First-principles data

Formula	System	Theory	Remark	Result
non-crystalline SiO2 with 4.1 surface OH groups per square nanometer	reaction O-H* + BuCN → O-(BuCN·H)* (BuCN = pentanenitrile), 1.45 nm² cell	rev-vdW-DF2//r2SCAN+rVV10	r2SCAN+rVV10 missed its lab check on barriers; a lower path may exist; one patch of a glass that a learned potential made; the slab has a lower form	activation barrier (from the adsorbed state) 1.73 eV; transition-state energy (relative to the separated reactants) 0.54 eV
Si(100)-2×1 slab with the dangling bond of every dimer atom saturated by one H	reaction Si-H* + GaEt3 → Si-GaEt2* + C2H6 (ligand exchange on a hydrogen-ended surface), 1.18 nm² cell	RPBE//r2SCAN+rVV10	not checked against measurements	activation barrier (from the adsorbed state) 1.14 eV; transition-state energy (relative to the separated reactants) 1.63 eV; reverse barrier (from the adsorbed products) 1.78 eV; overall barrier (largest rise from any state to a later one, desorption included) 1.63 eV